Calculated properties

## antipolar orthorhombic (Pbca) HfO2 with Sc on 6.25% of the cation sites and V on 6.25% of the cation sites, stress-free, one quasi-random Hf28Sc2V2O64 cell
r2SCAN results
remark: not checked against measurements
shortest edge length of the pseudo-cubic unit cell: 4.978 Å
bpc (apc ≤ bpc ≤ cpc): 5.045 Å
max(apc, bpc, cpc): 5.204 Å

## t-Hf0.5Zr0.5O2 (space group P42/nmc) with 3.12% Sr on cation sites, 1.56% compensating V_O and 3.12% uncompensated V_O, each per O site, stress-free, one quasi-random Zr16Hf15SrO61 cell
HSE06 results
remark: not checked against measurements; the tetragonal cell is distorted, and is tetragonal only on average
shortest edge length of the pseudo-cubic unit cell: 5.090 Å
bpc (apc ≤ bpc ≤ cpc): 5.097 Å
max(apc, bpc, cpc): 5.165 Å

## polar orthorhombic (Pca21) ZrO2 with Ce on 12.5% of the cation sites, clamped to the polar phase's (001) plane at 0% biaxial strain, in its own lowest orientation, one quasi-random Zr28Ce4O64 cell
r2SCAN results
remark: not checked against measurements
shortest edge length of the pseudo-cubic unit cell: 5.123 Å
bpc (apc ≤ bpc ≤ cpc): 5.155 Å
max(apc, bpc, cpc): 5.323 Å

## tetragonal P42/nmc Hf0.5Zr0.5O2 co-doped with Sc on 6.25% of cation sites and Cl on 3.12% of anion sites, stress-free, one quasi-random Hf15Zr15Sc2O62Cl2 cell
r2SCAN results
remark: not checked against measurements; the tetragonal cell is distorted, and is tetragonal only on average
shortest edge length of the pseudo-cubic unit cell: 5.123 Å
bpc (apc ≤ bpc ≤ cpc): 5.137 Å
max(apc, bpc, cpc): 5.268 Å

## polar orthorhombic Hf0.5Zr0.5O2 (space group 29) with cation-site Ca at 6.25% and compensating O vacancies on 3.12% of the O sublattice, clamped to the polar phase's (001) plane at +2% biaxial strain, in its own lowest orientation, one quasi-random Hf15Zr15Ca2O62 cell
r2SCAN results
remark: not checked against measurements
shortest edge length of the pseudo-cubic unit cell: 5.009 Å
bpc (apc ≤ bpc ≤ cpc): 5.158 Å
max(apc, bpc, cpc): 5.378 Å

## monoclinic P21/c Hf0.25Zr0.75O2 doped with 6.25% Ti on the cation sites, stress-free, one quasi-random Zr23Hf7Ti2O64 cell
LDA results
remark: not checked against measurements
shortest edge length of the pseudo-cubic unit cell: 5.057 Å
bpc (apc ≤ bpc ≤ cpc): 5.153 Å
max(apc, bpc, cpc): 5.221 Å

## tetragonal (P42/nmc) Hf0.25Zr0.75O2 doped with 3.12 at.% Si (cation basis), stress-free, one quasi-random Zr24Hf7SiO64 cell
PBEsol results
remark: not checked against measurements
shortest edge length of the pseudo-cubic unit cell: 5.056 Å
bpc (apc ≤ bpc ≤ cpc): 5.057 Å
max(apc, bpc, cpc): 5.167 Å

## non-polar orthorhombic (Pbcn) HfO2 with C on 1.56% of the anion sites and compensating vacancies on 1.56% of the O sites, stress-free, Hf32CO62 cell
PBEsol results
remark: not checked against measurements
shortest edge length of the pseudo-cubic unit cell: 4.965 Å
bpc (apc ≤ bpc ≤ cpc): 5.161 Å
max(apc, bpc, cpc): 5.621 Å

## Mg-Nb co-doped Pbcn HfO2 (6.25 cat.% Mg, 12.5 cat.% Nb), stress-free, one quasi-random Hf26Nb4Mg2O64 cell
LDA results
remark: not checked against measurements
shortest edge length of the pseudo-cubic unit cell: 4.881 Å
bpc (apc ≤ bpc ≤ cpc): 5.098 Å
max(apc, bpc, cpc): 5.565 Å

## antipolar orthorhombic ZrO2 (space group Pbca) in which lanthanum and scandium substitute for 3.12% and 3.12% of the cations, respectively, and 1.56% of the oxygen sites are left empty to compensate, stress-free, one quasi-random Zr30LaScO63 cell
LDA results
remark: not checked against measurements
shortest edge length of the pseudo-cubic unit cell: 4.993 Å
bpc (apc ≤ bpc ≤ cpc): 5.054 Å
max(apc, bpc, cpc): 5.217 Å

## polar orthorhombic (Pca21) HfO2 with Mg on 3.12% of the cation sites and compensating vacancies on 1.56% of the O sites, clamped to the polar phase's (001) plane at +2% biaxial strain, in its own lowest orientation, one quasi-random Hf31MgO63 cell
r2SCAN results
remark: not checked against measurements
shortest edge length of the pseudo-cubic unit cell: 4.978 Å
bpc (apc ≤ bpc ≤ cpc): 5.128 Å
max(apc, bpc, cpc): 5.344 Å

## monoclinic (P21/c) Hf0.75Zr0.25O2 with Mg on 3.12% of the cation sites and compensating vacancies on 1.56% of the O sites, stress-free, one quasi-random Hf23Zr8MgO63 cell
r²SCAN+rVV10 results
remark: not checked against measurements
shortest edge length of the pseudo-cubic unit cell: 5.109 Å
bpc (apc ≤ bpc ≤ cpc): 5.179 Å
max(apc, bpc, cpc): 5.277 Å

## polar orthorhombic (Pca21) ZrO2 with Gd on 12.5% of the cation sites and compensating vacancies on 3.12% of the O sites, clamped to the polar phase's (111) plane at +2% biaxial strain, in its own lowest orientation, one quasi-random Zr28Gd4O62 cell
r²SCAN+rVV10 results
remark: not checked against measurements; the best-oriented polar phase is strongly distorted
shortest edge length of the pseudo-cubic unit cell: 5.157 Å
bpc (apc ≤ bpc ≤ cpc): 5.196 Å
max(apc, bpc, cpc): 5.328 Å

## antipolar Pbca-ZrO2 with 6.25% of the host cations replaced by silver and 4.69% of the oxygen sites left vacant to compensate, stress-free, one quasi-random Zr30Ag2O61 cell
r²SCAN+rVV10 results
remark: not checked against measurements
shortest edge length of the pseudo-cubic unit cell: 5.022 Å
bpc (apc ≤ bpc ≤ cpc): 5.131 Å
max(apc, bpc, cpc): 5.257 Å

## antipolar orthorhombic (Pbca) ZrO2 with Sr on 6.25% of the cation sites and compensating vacancies on 3.12% of the O sites, clamped to the polar phase's (001) plane at +2% biaxial strain, in its own lowest orientation, one quasi-random Zr30Sr2O62 cell
PBEsol results
remark: not checked against measurements
shortest edge length of the pseudo-cubic unit cell: 4.989 Å
bpc (apc ≤ bpc ≤ cpc): 5.158 Å
max(apc, bpc, cpc): 5.384 Å

## non-polar orthorhombic (Pbcn) HfO2 with La on 6.25% of the cation sites and compensating vacancies on 1.56% of the O sites, clamped to the polar phase's (111) plane at +2% biaxial strain, in its own lowest orientation, one quasi-random Hf30La2O63 cell
r2SCAN results
remark: not checked against measurements
shortest edge length of the pseudo-cubic unit cell: 5.056 Å
bpc (apc ≤ bpc ≤ cpc): 5.239 Å
max(apc, bpc, cpc): 5.546 Å